Calculated properties

With HISS, we obtain for an O vacancy with added H near the interface of monoclinic HfO2(001) on amorphous SiO2 (0.7 Å into the monoclinic HfO2 from interface 1) (remark: one site in one model; a metastable level in HSE06; the passivant doesn't stay bonded at the defect; a nearby site is lower; a lower state of another sort isn't counted; includes a wider rearrangement of the stack; its depth differs with its charge; the same calculation in HSE06 missed its lab check) an ε(+3/+2) − E_VBM (monoclinic HfO₂) of 5.73 eV.